DFT results

[r²SCAN] In₉SnBi₂ (P4/mmm): heat of formation = 0.1 eV per atom